orthorhombic Ge₂Zr (Fddd, No. 70), lattice fixed to that of TaGe₂ by r2SCAN+rVV10 → computed electronic band gap 0.00 eV [measured: unstrained Ge2Zr (oC12 (ZrSi2), Cmcm): band gap = 0 eV (a metal, no gap)]
tetragonal Al₂BaSe₄ (I422, No. 97) by HSE06+BSE → 589 nm refractive index with excitonic contributions included 2.529
stannite CuInS₄Zn₂ (I4̄2m, No. 121) by r²SCAN (remark: doubtful) → static k value 9.6
rhombohedral As₅BGa₃In (R3m, No. 160) by r²SCAN (remark: without LO-TO splitting) → maximum zone-center phonon frequency (no LO-TO splitting) 633 1/cm
cubic AlHfPdPt (F4̄3m, No. 216) by r2SCAN+D3(BJ)-ATM → heat of formation -1.00 eV per atom
WPtNi (I4mm) by HSEsol → computed electronic band gap 0.00 eV
rhombohedral CdSe₂Te₂Zn₃ (R3m, No. 160) by HSE06 → volume 27.5 Å³ per atom
tetragonal Al₂InN₃ (I4̄m2, No. 119), -3% [110] uniaxial strain by WC → computed E_g (direct) 1.810 eV